Computed values

* 1T-HfS₂ (No. 164), two-dimensional (2D) nanosheet, number of layers: 1: PBE+D3(BJ) calculated smallest direct gap 2.059 eV
* Cs2BiSbO4 (C2): LDA (remark: doubtful: it relaxed to a cell whose proportions differ from the given one's by over 8%) bulk modulus 31 GPa